Simulation summary

According to r2SCAN, Ni3Pt2Au [P4/mmm] has a magnitude of m_s(Pt) with SOC of 0.37 μ_B and a total spin magnetic moment with spin-orbit coupling of 3.15 μB per formula unit.